We ran r2SCAN on cubic PdIrZrHf in F-43m and found that its interband ε2 (3 eV) is 6.0 and its interband ε2 (5 eV) is 15.
We ran r2SCAN on orthorhombic Al₄PtPdY₂ in Amm2 and found that its interband ε2 (0.5 eV) is 36, its interband ε2 (0.75 eV) is 29, its interband ε2 (1 eV) is 19, its interband ε2 (1.25 eV) is 17, its interband ε2 (1.5 eV) is 27 and its interband ε2 (2 eV) is 20.
When hexagonal SnTi₄PN₂ in P-6m2 is calculated with r2SCAN, the interband ε2 (0.5 eV) is 69, the interband ε2 (0.75 eV) is 40, the interband ε2 (1 eV) is 26, the interband ε2 (1.25 eV) is 27, the interband ε2 (1.5 eV) is 28 and the interband ε2 (2 eV) is 20.
We ran r2SCAN on BaAg2Sn2 in C2/m and found that its interband ε2 (3 eV) is 9.6 and its interband ε2 (5 eV) is 6.6.
When cubic MnWTa₂ in Fm-3m is calculated with r2SCAN, the interband ε2 (3 eV) is 23 and the interband ε2 (5 eV) is 16.
When rhombohedral In₂Pd₂MgLi₂ in R-3m is calculated with r2SCAN, the interband ε2 (3 eV) is 6.5 and the interband ε2 (5 eV) is 4.4.
When trigonal Y₃TeSe₂ in P-3m1 is calculated with r²SCAN+rVV10, the interband ε2 (0.5 eV) is 80, the interband ε2 (0.75 eV) is 29, the interband ε2 (1 eV) is 11, the interband ε2 (1.25 eV) is 6.7, the interband ε2 (1.5 eV) is 4.5 and the interband ε2 (2 eV) is 3.0.
We ran r2SCAN on tetragonal AgPtRu in P4/nmm and found that its interband ε2 (3 eV) is 16 and its interband ε2 (5 eV) is 4.4.
When orthorhombic Ag₂Y₃Ca in Pmc2₁ is calculated with r2SCAN, the interband ε2 (0.5 eV) is 62, the interband ε2 (0.75 eV) is 41, the interband ε2 (1 eV) is 27, the interband ε2 (1.25 eV) is 22, the interband ε2 (1.5 eV) is 20 and the interband ε2 (2 eV) is 13.
We ran r2SCAN on ThRh2Si2 in I4/mmm and found that its interband ε2 (0.5 eV) is 39, its interband ε2 (0.75 eV) is 43, its interband ε2 (1 eV) is 30, its interband ε2 (1.25 eV) is 21, its interband ε2 (1.5 eV) is 22 and its interband ε2 (2 eV) is 16.
When orthorhombic CuIr₅Sc₆ in Cmmm is calculated with r2SCAN, the interband ε2 (0.5 eV) is 89, the interband ε2 (0.75 eV) is 76, the interband ε2 (1 eV) is 54, the interband ε2 (1.25 eV) is 34, the interband ε2 (1.5 eV) is 21 and the interband ε2 (2 eV) is 12.
When Sc2MgAu in P4/mmm is calculated with r2SCAN, the interband ε2 (3 eV) is 7.4 and the interband ε2 (5 eV) is 7.6.
When hexagonal Ni₆MgP₄ in P-6m2 is calculated with r2SCAN, the interband ε2 (0.5 eV) is 86, the interband ε2 (0.75 eV) is 59, the interband ε2 (1 eV) is 46, the interband ε2 (1.25 eV) is 23, the interband ε2 (1.5 eV) is 17 and the interband ε2 (2 eV) is 13.
When rhombohedral Pd₄ZrSc₃ in R-3m is calculated with r2SCAN, the interband ε2 (0.5 eV) is 51, the interband ε2 (0.75 eV) is 16, the interband ε2 (1 eV) is 13, the interband ε2 (1.25 eV) is 15, the interband ε2 (1.5 eV) is 11 and the interband ε2 (2 eV) is 6.3.
When orthorhombic Ta₂HfSb in Cmcm is calculated with r2SCAN, the interband ε2 (3 eV) is 16 and the interband ε2 (5 eV) is 14.
When orthorhombic Al₄AgSr in Cmcm is calculated with r2SCAN, the interband ε2 (0.5 eV) is 85, the interband ε2 (0.75 eV) is 57, the interband ε2 (1 eV) is 40, the interband ε2 (1.25 eV) is 36, the interband ε2 (1.5 eV) is 35 and the interband ε2 (2 eV) is 30.